Computed values

| Compound | Space group | System | Theory | Remark | Result |
|---|---|---|---|---|---|
| Os2N | No. 194 | - | PET-OMat-S (machine-learned potential) | doubtful: the cell is unstable against strain in DFT | elastic constant C11 557.7 GPa; elastic constant C12 190.9 GPa; elastic constant C13 295.9 GPa; elastic constant C33 606.9 GPa; elastic constant C44 -95.31 GPa |
| α-GeTe | R3m | +5.4% shear strain between [11-20] and [1-100] | optPBE-vdW | - | energy relative to the unstrained cell 8.280 meV/atom; shear stress 1.676 GPa |
| CaRh2O6 | No. 162 | - | r2SCAN | doubtful; without LO-TO splitting | top optical phonon 644 cm-1 |
| GaAl3N3P | No. 8 | biaxially strained by +3% in the (010) plane, cell otherwise fixed | PET-MAD-S 1.6 (machine-learned potential) | without LO-TO splitting | top optical phonon 643 cm-1 |
| V4CP2N | No. 164 | - | LDA+SOC | doubtful: it includes the strain energy of another functional's geometry | energy of formation -1.0 eV/atom |
| LaPd2Au | No. 123 | - | r2SCAN+D3(BJ)-ATM+SOC | - | density of states within about 0.2 eV of the Fermi level 0.229 states/eV per atom; mean Fermi velocity 5.959 10⁵ m/s |
| Na2ThAs2 | P-3m1 | - | r2SCAN | - | static permittivity 20 |
| ScRhCuSi | No. 216 | - | PBEsol | - | volume 14 Å³/atom |
| InScO3 | Imma | - | optB88-vdW | - | mean electron mass 0.34 m_e |
| orthorhombic ruthenium diboride | - | shear strain of +0.75% between the [001] and [100] directions | HSE06 | - | density of states within about 0.2 eV of the Fermi level 0.119 states/eV per atom; energy relative to the unstrained cell 0.186 meV/atom; shear stress 0.900 GPa |
| ZrTiSb2O | No. 12 | - | PBEsol | - | energy of formation -1.2 eV/atom |
| CuAlSeTe | No. 24 | - | r2SCAN | - | calculated band gap 1.2 eV |
| B3PAsSb | No. 8 | - | PBEsol | doubtful | mean electronic relative permittivity 10.56; mean lattice thermal conductivity at 300 K 153.1 W/(m K); mean lattice thermal conductivity at 300 K with a single isotope of each element 175.3 W/(m K); long-wavelength refractive index (mean over directions) 3.250 |
| SbAsO4 | No. 88 | - | LDA | doubtful: it includes the strain energy of another functional's geometry | energy of formation -1.5 eV/atom |
| CaNi2P2 | No. 139 | - | LDA | - | volume 13 Å³/atom |
| MoSi | P213 | - | MACE-MPA-0 (machine-learned potential) | without LO-TO splitting | top optical phonon 395 cm-1 |
| Sr2RuAgSi2 | P-4m2 | - | mBEEF | doubtful: it includes the strain energy of another functional's geometry | energy of formation -0.3 eV/atom |
| Mg2PbSnSe4 | No. 10 | - | PBEsol | without LO-TO splitting | top optical phonon 224 cm-1 |
| CdSnGeZnO4 | Pm | +3% shear strain between [010] and [001] | PBE0+SOC | doubtful: the step to a band edge, which was taken from another method's bands, may not hold here | calculated band gap 2.4 eV |
| Na2ScO6Br | R-3 | - | PBEsol | - | hole mass (harmonic mean over directions) 3.387 m_e; shear modulus (Hill average) 72.75 GPa; Young's modulus (Hill average) 183.6 GPa; elastic constant C11 241.6 GPa; elastic constant C12 80.98 GPa |
| MgTlBiCl6 | No. 149 | -1.2% (11-20) biaxial strain | PBEsol | - | volume 30 Å³/atom |
| Hf4O | Pm-3m | - | MACE-MPA-0 (machine-learned potential) | - | volume 18 Å³/atom |
| AlB2-type chromium diboride | - | +0.75% (11-20) biaxial strain | PBEsol | - | net moment 0.2 μB/atom |
| Cu2O (cuprous oxide) | No. 224 | ε_[110] = -3%, uniaxial | r2SCAN | - | lowest optical phonon at the zone centre (negative if imaginary) 68.38 cm⁻¹ |